Computed values

HSE06 ΔSCF on r2SCAN+rVV10 geometries predicts that a surface Zr atom (bonded to 6 O, and to Cl of the adsorbate; 1.6 Å below the adsorbate-free surface's top heavy atom) beside the adsorbed product of the step O-H* + SiH2Cl2 → O-SiH2Cl* + HCl on hydroxylated monoclinic ZrO₂(1̄11) surface (4.5 bridging OH/nm²) (coverage = 0.75/nm2) (remark: its lab check passed, but had no case like this; the product may have lower forms; less sure for a transition metal in a compound) has a core-level Zr 3d5/2 binding-energy shift (relative to the substrate's own line) of 0.00 eV.